Calculated properties

zinc-blende InSb (F-43m), (110) surface, 14.1 Å film by DFT (r2SCAN) => electron affinity (EA) 4.07 eV [experimental value: electron affinity 4.59 eV (single crystal, (110) face, photoelectric threshold minus gap)]
trigonal GaAlNP (No. 156), (11-20) face, 5.3 Å thick layer by DFT (LDA) => electron affinity (EA) 4.68 eV
ScInN₂, (010) slab, ~9 Å thick, outermost Sc replaced by Al by DFT (PBEsol) => electron affinity (EA) 4.00 eV
orthorhombic HfO₂ (No. 61), (001) face, 5.0 Å thick layer by HSE06@PBE => electron affinity (EA) 3.56 eV [experimental value: HfO2 (phase not stated): electron affinity 2.7 eV]